Formula	Symmetry	System	Method	Result
2H-AlN	-	$\mathrm{Sr_{Al}}$ defect, charge +1, spin 1, about Cs symmetry, nucleus: N with 4 Al at 1.86 to 1.91 Å, 2.77 Å from the atom with the most spin, mean of 2 alike	DD-PBE0 on HSE06 geometries	isotropic ¹⁴N hyperfine coupling a 2.15 MHz; axial ¹⁴N hyperfine coupling b (A∥ = a + 2b) 1.66 MHz; quadrupole coupling eQVzz/h of ¹⁴N -0.08 MHz; net spin on the atom (in its Voronoi cell) 0.058 electrons
α-GaN	-	$\mathrm{Be_{Ga}}$-$\mathrm{V_{Ga}}$, charge -1, spin 3/2, about C1 symmetry, nucleus: N with 1 Be at 1.76 Å and 2 Ga at 1.93 Å, with the most spin	DD-PBE0 on HSE06 geometries	isotropic ¹⁴N hyperfine coupling a 9.44 MHz; axial ¹⁴N hyperfine coupling b (A∥ = a + 2b) 12.8 MHz; quadrupole coupling eQVzz/h of ¹⁴N 4.33 MHz; net spin on the atom (in its Voronoi cell) 0.846 electrons
beta-Si$_3$N$_4$	P6$_3$/m, No. 176	$\mathrm{Pd_{Si}}$ defect, charge +1, spin 1/2, about Cs symmetry, nucleus: N with 2 Si at 1.75 Å and 1 Pd at 1.83 Å, 1.83 Å from the atom with the most spin	DFT-HSE06	isotropic ¹⁴N hyperfine coupling a 9.89 MHz; axial ¹⁴N hyperfine coupling b (A∥ = a + 2b) 11.8 MHz; quadrupole coupling eQVzz/h of ¹⁴N -1.70 MHz; field-gradient asymmetry η 0.87; net spin on the atom (in its Voronoi cell) 0.032 electrons; net s spin on the atom (in its PAW sphere) 0.003 electrons